According to r2SCAN, Sr$_3$Pd$_2$ (R-3, rhombohedral) has a magnetization M of 0.00 μ_B/atom.
According to r2SCAN+U, ludwigite-type Ni$_5$SnO$_4$(BO$_3$)$_2$ (Pnma, orthorhombic) has a magnetization M of 0.00 μ_B/atom.